First-principles data

tetragonal NiRb₃O₂ (P4₁2₁2) | r2SCAN meta-GGA | incompressibility 24 GPa
triclinic Mn₃O₅F (P-1) | r2SCAN+U | incompressibility 204 GPa
sillimanite-type lithium zinc fluorosulfate | r2SCAN meta-GGA | incompressibility 84 GPa
orthorhombic Au₃Ca₂Si (Pmm2) | r2SCAN meta-GGA | incompressibility 69 GPa
Mg5Al2Sb6 (Pbam) | r2SCAN+rVV10 | incompressibility 46 GPa
Mg2Bi (I4/mmm) | r2SCAN meta-GGA | incompressibility 43 GPa
BaPt2Al2 (I4/mmm) | r2SCAN meta-GGA | incompressibility 55 GPa
trigonal Al₃Pt₂ (P-3m1) | r2SCAN meta-GGA | incompressibility 169 GPa